amorphous In-Ga-Zn oxide (In:Ga:Zn = 4:2:3), O atom (bonded to 4 Ga; to 3 Ga without the defect; 3.86 Å from the defect) at an O vacancy with one H 2.8 Å away (charge -1; as H on metal; the missing O was bonded to 3 In; the metals nearest to the vacant site are In at 1.9 Å, In at 2.0 Å, In at 2.5 Å, In at 3.1 Å and In at 3.2 Å) by r2SCAN (remark: such values missed their lab check; a learned potential made the glass; metals trap two of the electrons, and in HSE06 such forms are almost never as stable as charge +1) => ¹⁷O NMR quadrupolar coupling parameter C_Q -2.91 MHz, EFG tensor asymmetry 0.62
amorphous gallium-zinc oxide (5:1 Ga:Zn), Ga atom (bonded to 4 O; 3.91 Å from the defect) at interstitial H (charge -1; as H on metal; nearest metals Ga at 1.6 Å, Ga at 2.3 Å, Ga at 2.6 Å, Ga at 3.0 Å and Ga at 3.2 Å) by LAK on r2SCAN geometries (remark: such values missed their lab check; a learned potential made the glass; usually not the lowest form at this charge) => NQCC C_Q for Ga-71 -20.4 MHz
diamond-cubic Ge (space group Fd-3m), N on Ge's site next to a vacancy of Ge, at the measured lattice, charge -2, spin 1/2, about Cs symmetry, nucleus: Ge with 4 Ge at 2.45 to 2.47 Å, 4.32 Å from the atom with the most spin, mean of 2 alike by PBEsol on HSE06 geometries (remark: probably depends on the cell's size; sensitive to the k-mesh) => spin density integrated over the atom's Voronoi cell 0.015 electrons
clean InP(111)A-(2×2) surface, neutral Sb atom on P's site, 1.80 nm² surface cell by RPBE//r2SCAN+rVV10 (remark: r2SCAN+rVV10 missed its lab check) => segregation energy from layer 6 to a fourfold site in layer 2, negative if favored -0.26 eV, E$_{seg}$ (layer 6 → layer 2, threefold site), negative if favorable -0.67 eV, E$_{seg}$(6→4), negative = favourable -0.13 eV
Mo (space group Im$\bar{3}$m, No. 229), pair of substitutional aluminum (replacing molybdenum) and interstitial hydrogen atoms, supercell, N$_{sites}$ = 108 by RPBE on rescaled r2SCAN geometries (remark: not checked against measurements) => binding energy of the lowest-energy configuration found (positive = attractive) 0.095 eV
amorphous gallium-zinc oxide (1:1 Ga:Zn), O atom (bonded to 1 Ga and 2 Zn; 3.52 Å from the defect) at interstitial H (charge +1; as a hydroxyl; nearest metals Ga at 2.4 Å, Zn at 2.7 Å, Ga at 2.8 Å, Zn at 2.8 Å and Ga at 3.4 Å) by LAK on r2SCAN geometries (remark: such values missed their lab check; a learned potential made the glass; the sign means little, as η is near 1) => ¹⁷O NMR quadrupolar coupling parameter C_Q 3.56 MHz
the gas-phase ligand exchange BBr(CH3)2 + Al(CH3)3 → B(CH3)3 + Al(CH3)2Br by PW6B95-D3(BJ)//ωB97X-D3(BJ) (remark: not checked against measurements) => enthalpy of the singlet transition state relative to the separated reactants at 298 K -25.8 kJ mol⁻¹
Si3Ge (P-4m2) with Te on 3.12% of the Ge sites (3.8×10²⁰ cm⁻³), ordered alloy, periodic array of neutral dopants, at the undoped r2SCAN lattice, no spin-orbit coupling by r2SCAN (remark: not checked against measurements) => retained spectral weight (unfolded band, Fermi surface) 67 %, contribution of tellurium orbitals to the band on the Fermi surface (FS) 9.0 %, fraction of the band on the replaced host atom prior to doping, at the Fermi surface 1.1 %
LaF3(0001), ligand transfer F* + AlCl(CH3)2 → CH3* + AlFCl(CH3), which hands CH3 to a top La atom (originally bonded to 9 F; already with 2 CH3 in place of as many F), 1.33 nm² cell by rev-vdW-DF2//r2SCAN+rVV10 (remark: r2SCAN+rVV10 missed its lab check on barriers; a higher saddle may lie on the way) => intrinsic activation energy (relative to the adsorbed reactant) 2.03 eV, TS energy relative to separated reactants 0.47 eV, barrier for the reverse step, starting from the adsorbed products 1.20 eV
Ga diffusion along the (10$\bar{1}$2)[1$\bar{2}$10] symmetric tilt grain boundary in hcp Ru by PBEsol (remark: the same calculation in r2SCAN missed its lab check) => Ga_Ru–V_Ru pair migration barrier along [1$\bar{2}$10] 2.31 eV, Ga_Ru–V_Ru pair migration barrier along [10$\bar{1}$$\bar{1}$] 2.75 eV, gallium interstitial or interstitialcy migration barrier in the [1$\bar{2}$10] direction 0.77 eV
α-cristobalite SiO$_{2}$(101) with a single-silanol density of 4.9 nm⁻², band of the Si-O stretch of OH bonded to Si (mixed with the motion of the slab's own bonds; the lower in wavenumber of 2 such; 2 modes per cell) at the reacting site after the step O-SiMe3* + SiCl4 → O-SiCl3* + SiMe3Cl (earlier: SiMe3(NMe2) binds at O-H and loses NMe2 as HNMe2), cell area 1.6 nm² by PBEsol (remark: the product may have lower forms) => average bond length for the stretching mode 1.638 Å
amorphous In-Ga-Zn oxide (In:Ga:Zn = 2:1:2), O atom (bonded to 2 Ga and 1 Zn; 2.69 Å from the defect) at an O vacancy holding two H (charge 0; as two H on metals; the missing O was bonded to 1 In, 1 Ga and 1 Zn; nearest metals Ga at 1.7 Å, Zn at 2.1 Å, In at 2.2 Å, Zn at 3.4 Å and Ga at 3.5 Å) by r2SCAN (remark: such values missed their lab check; a learned potential made the glass) => ¹⁷O NMR quadrupolar coupling parameter C_Q 3.01 MHz, EFG tensor asymmetry 0.42
Si0.5Ge0.5(100)-(2×1), with one H on each dimer atom, etch step (*Ge)2(*SiH)Ge• + CHF3(g) → (*Ge)2(*SiH)GeF + CHF2(g) (the dangling bond taking F from CHF3), 1.22 nm² cell by r2SCAN+rVV10 (remark: one random arrangement of the alloy) => Ge-F distance at the transition state (a bond that the reaction forms) 2.04 Å, scissile F–C bond length in the transition structure 1.81 Å, transition-state imaginary frequency ν‡ (lower limit) 590 1/cm
aqueous [Fe(C10H12N2O8)]²⁻, octahedral, quintet, ligand bound by 2 amine N and 4 carboxyl O; ligand, in any protonation state: ethylenediaminetetraacetate by B3LYP-D4/C-PCM with 12 explicit outer waters => ⟨r(Fe–O_carboxyl)⟩ 2.114 Å, d$_{av}$(Fe–N_amine) 2.267 Å, number of solute–outer water hydrogen bonds with the solute as donor 0.00, number of hydrogen bonds accepted from outer-sphere water molecules 11
intermediate IM2 in the Mo-O bond-breaking reaction of HF$_{2}$⁻(aq) with the MoO$_{3}$ model cluster MoO$_{2}$(OH)-OMoO$_{2}$OH, 6 further explicit waters, etchant at 1 mol/L, a path on which the metal first binds the new group; at this point: with the bond whole and a new group other than water on the metal by B3LYP-D4/C-PCM => interatomic distance r(Mo-O) for the bond to the departing group 1.913 Å
Al(CH$_{3}$)$_{2}$Cl on Al-terminated RuAl(100) with 14.9 preadsorbed Al atoms per nm², surface cell area 1.07 nm² by RPBE//rev-vdW-DF2 (remark: the same calculation in rev-vdW-DF2 missed its lab check on clean surfaces; the layer is metastable) => energy of adsorption (negative = exothermic) -0.54 eV, E$_{ads}$ − E$_{ads}$(clean surface), positive if weaker 0.34 eV
H$_{2}$O$_{2}$/HF oxidation of the Ge-Ge bond in GeH$_{2}$(OH)-GeH$_{3}$, a cluster model of germanium, in water, 3 extra waters included explicitly, relative to the preassociated etchant at 1 M, multistep oxidation path by ωB97M-V/C-PCM//B3LYP-D4 (remark: this method missed its lab check; no saddle was found, so a constrained structure stands in for it) => Gibbs free energy of the first transition state (Ge-O bond formation and H transfer) relative to the separated reactants at 25 °C 78.9 kJ mol⁻¹
reaction SiHCl3* → SiHCl2* + Cl* on Si-terminated PtSi(011) (axes b < a < c) precovered with 3.8 CH2CHCH2 per nm², surface cell area 1.58 nm² by r2SCAN+rVV10//rev-vdW-DF2 (remark: not checked against measurements) => surface reaction energy ΔE, each adsorbate in its own cell -0.81 eV
Hf1 O4 Si1 (space group I4$_{1}$/amd, No. 141), Cu substituting for Hf, charge +1, spin 2, about C1 symmetry, nucleus: O with 1 Si at 1.63 Å, 1 Cu at 1.97 Å and 1 Hf at 2.28 Å, 1.97 Å from the atom with the most spin by PBEsol on HSE06 geometries (remark: a lower, rearranged state exists) => isotropic ¹⁷O hyperfine constant A$_{iso}$ -15.7 MHz, anisotropic ¹⁷O hyperfine coupling constant b (A∥ = a + 2b) -5.16 MHz, spin density integrated over the atom's Voronoi cell 0.154 electrons
the gas-phase protolysis MnCp2 + HI → MnCpI + CpH by PW6B95-D3(BJ)//ωB97X-D3(BJ) (remark: the same calculation in ωB97M-V missed its lab check on activation energies; a ground state's spin is unsure) => activation enthalpy at 298 K (from separated reactants, sextet path) 10.6 kJ/mol
B3-type GaN with cation-site occupancies of 4.17% Sr and 4.17% Ge, cell and ions relaxed to zero stress, single Ga$_{44}$Sr$_{2}$Ge$_{2}$N$_{48}$ SQS cell by PBEsol (remark: not checked against measurements) => E − E$_{wz}$ 29.0 meV per formula unit
first transition state encountered when H$_{3}$PO$_{4}$ and H$_{3}$O⁺ jointly cleave the Si-O bond of Si(OSiH$_{3}$)(OH)$_{2}$-OH (a cluster representing SiO$_{2}$) in aqueous solution, 3 further explicit waters, etchant at 1 mol/L, its parts already together, associative path; at this point: Si-O forms and 2 H transfers by ωB97M-V/SMD//B3LYP-D4 => Si-O WBO (bond to leaving group) 0.67, partial charge on the central Si from IAO population analysis 1.90 e, charge of the departing O atom in the intrinsic atomic orbital basis -0.85 e, Si-O Wiberg bond order (forming bond) 0.26
the Si vacancy on Si-terminated C11b WSi2(101), ideal cut, lowest-energy termination by r2SCAN + transition-state theory with r2SCAN vibrations (remark: this method missed its lab check on pure metals' adatoms; this ideal face wouldn't be stable in equilibrium; may not be converged with the cell's size) => common logarithm of the surface mass-transport product δD (cm³/s) for diffusion along [010] in stoichiometric material at 100 °C -52.7, common logarithm of the surface mass-transport product δD (cm³/s) for diffusion along [010] in stoichiometric material at 300 °C -37.3, common logarithm of the surface mass-transport product δD (cm³/s) for diffusion along [010] in stoichiometric material at 400 °C -33.1
distorted form of the adsorbate-free c-TaN(100) surface, Hf atom (bonded to 4 N, and to N of the surface) of intact adsorbed Hf(NEtMe)4, at a coverage of 0.65/nm² by RPBE ΔSCF on r2SCAN+rVV10 geometries (remark: not checked against measurements; the thin slab distorts; the surface is metastable, as it has a lower form; the slab is probably too thin, so it may be 0.4 eV off; less sure for a transition metal in a compound) => core-level Hf 4f7/2 binding-energy shift (relative to Hf bonded to 4 N in gaseous Hf(NEtMe)4, after adding the adsorbate-free surface's work function) -1.02 eV
oxidation of In(OH)$_{2}$(H$_{2}$O)-AsH$_{2}$ (cluster representation of InAs) at its In–As bond by the aqueous H$_{2}$O$_{2}$/H$_{3}$O⁺ system, 3 extra waters included explicitly, relative to the preassociated etchant at 1 M, multistep oxidation path by PBE0-D3(BJ)/SMD//B3LYP-D4 (remark: this method missed its lab check; the vibrations don't confirm a saddle; includes the metal's uptake of water; the metal may hold too few waters) => G$_{rel}$ of the 3rd TS (In-As bond-breaking step, T = 25 °C, zero at isolated reactants) -292.4 kJ mol⁻¹
bixbyite In$_{2}$O$_{3}$, Ir substituting for In, charge +3, spin 3/2, on the In site with 6 O at a mean 2.18 Å, about S6 symmetry, nucleus: In with 6 O at 2.12 to 2.29 Å, 6.11 Å from the atom with the most spin, mean of 6 alike by r2SCAN on HSE06 geometries (remark: the isotropic part lacks core polarization) => ¹¹⁵In isotropic hyperfine constant -3.31 MHz, ¹¹⁵In dipolar hyperfine coupling T (A∥ = A$_{iso}$ + 2T) 0.17 MHz
Al2 Au1 (space group Fm$\bar{3}$m, No. 225), free-standing wire, 0.96 nm across and running along [100],, modeled as a periodic Al$_{16}$Au$_{8}$ cell of 24 atoms by PBEsol on rescaled r2SCAN geometries (remark: this method missed its lab check on elements' work functions) => Φ 4.46 eV
F substituting for O at the 180° domain wall on (21$\bar{3}$0) in wurtzite ZnO, IDB* inversion domain boundary, kinks every 2½ unit cells, wall step by motion of these kinks, defect charge +1, 1 defect per 89 Å² of wall by HSE06 on r2SCAN+rVV10 geometries (remark: not checked against measurements) => clean-wall barrier for an equal wall area 0.486 eV
InSb (F-43m) with Sc replacing 3.12% of the In atoms (4.5×10²⁰ cm⁻³), ordered neutral dopants, r2SCAN+rVV10 lattice parameters of the pristine host, spin-orbit coupling neglected by r2SCAN (remark: not checked against measurements) => E$_{V}$(doped) − E$_{V}$(undoped) with the host cores aligned -0.077 eV, Bloch spectral weight of the VB edge 94 %, VBM weight on Sc 3.5 %, ΔE$_{CBM}$ (doped minus undoped, host cores aligned) 0.090 eV, remaining spectral weight at the bottom of the conduction band 93 %, Sc-projected weight of the conduction-band edge 0.3 %
reaction C2H6* → 2 CH3* on Mo/Si-terminated tetragonal MoSi2(110) by harmonic transition-state theory on RPBE//rev-vdW-DF2 => lg(k$_{rev}$/s⁻¹) at 300 °C, site-normalised, unit coverages -4.6, log10 of the fraction of gas-phase collisions with the surface that lead to reaction at 300 °C -28.7
Zn monomer at a close-packed step on V(110) by transition-state theory on RPBE with PBEsol's prefactor (remark: the same calculation in r2SCAN+rVV10 missed its lab check on barriers; the program warned about an electronic state; only a scale, as the barrier is under 3 kT) => on-terrace surface-diffusion hopping rate per path at 25 °C 8.2e+10 s⁻¹, on-terrace surface-diffusion hopping rate per path at 100 °C 1.4e+11 s⁻¹, on-terrace surface-diffusion hopping rate per path at 250 °C 2.7e+11 s⁻¹, on-terrace surface-diffusion hopping rate per path at 400 °C 3.9e+11 s⁻¹
α-Al2O3 (space group R-3c), C on O's site next to Si on Al's site, charge 0, C1 symmetry, atom: the defect's C, with 1 Si and 3 Al as neighbours by r2SCAN => on-site IFC along the stiffest principal axis (rest of the lattice fixed) 37.3 eV/Å², on-site force constant along the intermediate principal axis (all other atoms fixed) 25.7 eV/Å², smallest eigenvalue of the on-site force-constant matrix with all other atoms held fixed 13.5 eV/Å²